Compound & System & Theory & Remark & Transition-state energy relative to the separated reactants [eV] & Energy barrier with respect to the adsorbed state [eV] & Change in transition-state energy on inhibition, inhibited minus uninhibited, most favourable site on each surface [eV] & Reaction energy before product desorption, relative to the separated reactants [eV] & ΔE, separated reactants → separated products [eV] \\
\hline
non-crystalline SiO$_2$ with 4.1 surface OH groups per square nanometer & reaction Mo(CO)6 → Mo(CO)5* + CO at a full inhibitor layer of CF3COOH (bound by CF3COOH + OH* → C2O2F3* + H2O; 3.4 per nm²), less one molecule per cell,, 1.45 nm² supercell & optB88-vdW//r2SCAN+rVV10 & not checked against measurements; one patch of a glass that a learned potential made; the slab has a lower form & 0.54 & 1.36 & 0.40 & 0.15 & 0.46 \\